NbMoCo4 intermetallic (space group F-43m, no. 216), in the MnNbCo4 lattice by r2SCAN meta-GGA -> mean distance to the nearest neighbour 2.489 Å, mean distance from the Mo site to its 16 nearest neighbours 2.796 Å
Ir2NiCu2Al5 intermetallic (space group Cm, no. 8), in the Co2NiCu2Al5 lattice by r2SCAN meta-GGA -> mean distance to the nearest neighbour 2.383 Å, mean distance from the Ir site to its first shell of neighbours 2.579 Å
Mn3ZnSeTe3 (space group P3m1), on the lattice of Cd3ZnSeTe3 by r2SCAN meta-GGA -> mean distance to the nearest neighbour 2.712 Å, mean distance from the Mn site to its 4 nearest neighbours 2.758 Å
Sc8Ru2ZnCd intermetallic (space group I4/mmm, no. 139), in the Sc8Ru2ZnCu lattice by DFT (PBEsol) -> mean distance to the nearest neighbour 2.816 Å, mean distance from the Cd site to its 8 nearest neighbours 2.917 Å
Cr2Co intermetallic (space group Fd-3m, no. 227), in the Cr2Ru lattice by r2SCAN meta-GGA -> mean distance to the nearest neighbour 2.470 Å, mean distance from the Co site to its 16 nearest neighbours 2.769 Å
Nb6Au7 intermetallic (space group R-3m, no. 166), in the Nb6Ni7 lattice by r2SCAN meta-GGA -> mean distance to the nearest neighbour 2.487 Å, mean distance from the Au site to its first shell of neighbours 2.630 Å
SSbY (space group Pmmn, no. 59), in the YAsS lattice by DFT (PBEsol) -> mean distance to the nearest neighbour 2.700 Å, mean distance from the Sb site to its 2 nearest neighbours 2.681 Å
C5H4F2OS2 (space group C2/c, no. 15), (100) in-plane biaxial strain of +1.5%, no out-of-plane cell relaxation by HSE06+D3 -> mean distance to the nearest neighbour 1.281 Å, shortest distance from H to its first shell of neighbours 1.087 Å, longest distance from H to its first shell of neighbours 1.090 Å
technetium platinum oxide TcPt3O6 (space group Cmmm, no. 65), (010) in-plane biaxial strain of +3%, no out-of-plane cell relaxation by r2SCAN meta-GGA -> mean distance to the nearest neighbour 2.052 Å, shortest distance from O to its first shell of neighbours 2.010 Å, longest distance from O to its first shell of neighbours 2.586 Å
C10H12N2O8S2 (space group P-1, no. 2), (001) in-plane biaxial strain of +2%, no out-of-plane cell relaxation by HSE06+D3 -> mean distance to the nearest neighbour 1.180 Å, shortest distance from H to its first shell of neighbours 1.039 Å, longest distance from H to its first shell of neighbours 1.082 Å
Ga6O12SSr4 (space group I-43m, no. 217), in the Sr4Al6O12S lattice by r2SCAN meta-GGA -> mean distance to the nearest neighbour 1.952 Å, mean distance from the Ga site to its 4 nearest neighbours 1.813 Å
Mo4Zr intermetallic (space group I4/m, no. 87), in the Ta4Zr lattice by r2SCAN meta-GGA -> mean distance to the nearest neighbour 2.854 Å, mean distance from the Mo site to its 14 nearest neighbours 3.101 Å
AsBrCa3Cl2 (space group P4/mmm, no. 123), in the Ca3PBrCl2 lattice by HSE06 hybrid DFT -> mean distance to the nearest neighbour 2.848 Å, mean distance from the As site to its 6 nearest neighbours 2.883 Å
fcc Zr by DFT (PBEsol) (remark: doubtful) -> mean distance to the nearest neighbour 3.159 Å, mean distance from the Zr site to its 12 nearest neighbours 3.159 Å
Co4AgRu5 intermetallic (space group P4/mmm, no. 123), in the Co4AgAl5 lattice by DFT (PBEsol) -> mean distance to the nearest neighbour 2.477 Å, mean distance from the Ru site to its first shell of neighbours 2.464 Å
Mg4NiRhPd2Sb4 (space group I222), on the lattice of Mg4NiRhCo2Sb4 by DFT (PBEsol) -> mean distance to the nearest neighbour 2.644 Å, mean distance from the Pd site to its 12 nearest neighbours 2.803 Å
ScWCr (space group Imma) by DFT (PBEsol) (remark: doubtful) -> mean distance to the nearest neighbour 2.702 Å, lattice constant c 7.221 Å
FeCo4In5 intermetallic (space group P4/mmm, no. 123), +1.6% axial strain along [110] at fixed cross-section by DFT (PBEsol) -> mean distance to the nearest neighbour 2.668 Å, shortest distance from Fe to its first shell of neighbours 2.742 Å, longest distance from Fe to its first shell of neighbours 3.247 Å
vanadium germanide V5Ge3 (space group P6_3/mcm, no. 193), +2% axial strain along [1-100] at fixed cross-section by r2SCAN meta-GGA (remark: doubtful) -> mean distance to the nearest neighbour 2.490 Å, shortest distance from Ge to its first shell of neighbours 2.490 Å, longest distance from Ge to its first shell of neighbours 2.979 Å
barium zirconium nickel antimonide BaZrNi2Sb2 (space group R3m, no. 160), in the CaZrNi2Sb2 lattice by r2SCAN meta-GGA -> mean distance to the nearest neighbour 2.523 Å, mean distance from the Ba site to its 10 nearest neighbours 3.096 Å
cadmium mercury sulfide CdHg3S4 (space group P-43m, no. 215), in the MgHg3S4 lattice by HSE06 hybrid DFT -> mean distance to the nearest neighbour 2.530 Å, mean distance from the Cd site to its 4 nearest neighbours 2.524 Å
titanium platinum selenide TiPt2Se6 (space group C2/m, no. 12), in the ZrPt2Se6 lattice by r2SCAN+rVV10 -> mean distance to the nearest neighbour 2.525 Å, mean distance from the Ti site to its 6 nearest neighbours 2.582 Å
Bi2In5P2Sb (space group C2, no. 5), (001) in-plane biaxial strain of +1.5%, no out-of-plane cell relaxation by r2SCAN meta-GGA -> mean distance to the nearest neighbour 2.692 Å, shortest distance from Sb to its first shell of neighbours 2.854 Å, longest distance from Sb to its first shell of neighbours 2.878 Å
Ni2CoCuIn8 (space group P422), on the lattice of Ni2AgCuIn8 by r2SCAN meta-GGA -> mean distance to the nearest neighbour 2.733 Å, mean distance from the Co site to its 10 nearest neighbours 2.776 Å
Mo2TiSe6 (space group P-31m), on the lattice of Zr2TiSe6 by r2SCAN+rVV10 -> mean distance to the nearest neighbour 2.609 Å, mean distance from the Mo site to its 6 nearest neighbours 2.611 Å
chalcopyrite AgAlSe2 (space group I-42d, no. 122), (001) in-plane biaxial strain of +1%, no out-of-plane cell relaxation by HSE06 hybrid DFT -> mean distance to the nearest neighbour 2.481 Å, shortest distance from Ag to its first shell of neighbours 2.698 Å, longest distance from Ag to its first shell of neighbours 2.698 Å
copper mercury gallium sulfide Cu2HgGa2S5 (space group Cm, no. 8), in the Cu2HgIn2S5 lattice by r2SCAN meta-GGA -> mean distance to the nearest neighbour 2.363 Å, mean distance from the Ga site to its 4 nearest neighbours 2.379 Å
Cd3Cl3P (space group Pm, no. 6), in the Cd3AsCl3 lattice by r2SCAN meta-GGA -> mean distance to the nearest neighbour 2.537 Å, mean distance from the P site to its 4 nearest neighbours 2.487 Å
LuO4Sb (space group I4_1/amd, no. 141) by HSE06 hybrid DFT (remark: doubtful: two programs disagree under PBEsol) -> mean distance to the nearest neighbour 1.935 Å, mean distance from the Sb site to its 4 nearest neighbours 1.871 Å
C2Ge3Pb2Si3 (space group R3m, no. 160), in the Hf2Si3C2Ge3 lattice by r2SCAN meta-GGA -> mean distance to the nearest neighbour 2.146 Å, mean distance from the Pb site to its first shell of neighbours 2.647 Å
AlC4Cs2InO12 (space group P-1, no. 2), in the Cs2AlGaC4O12 lattice by HSE06 hybrid DFT -> mean distance to the nearest neighbour 1.510 Å, mean distance from the In site to its 6 nearest neighbours 2.121 Å
YRh2P2 (space group P4/nmm), +2% uniaxial strain along [001], other dimensions held by r2SCAN meta-GGA -> mean distance to the nearest neighbour 2.518 Å, shortest distance from P to its first shell of neighbours 2.328 Å, longest distance from P to its first shell of neighbours 2.455 Å